Calculated properties

gas-phase reaction Ru(cyclo[CHCHCHCHN])(EtCp) + SiF(OSiH3)3 → Ru(cyclo[CHCHCHCHN])F + Si(OSiH3)3(cyclo[C(CH2CH3)CHCHCHCH]), second reactant: a molecular model of a fluoride; surface modeled: silica
functional: ωB97X-D3(BJ)
length of the reacting Ru–C bond in the first reactant: 2.16 Å
Mayer bond order of the reacting Ru-C bond in the first reactant: 2.51
Ru Hirshfeld charge (first reactant): 0.31 e
reacting Si-F bond distance in reactant 2: 1.58 Å
BO_Mayer(Si–F) of the reacting bond in reactant 2: 1.22
Hirshfeld atomic charge of Si at the reaction center in reactant 2: 0.63 e